[r²SCAN] GaAlB2As4 (Amm2): energy of formation = -0.11 eV/atom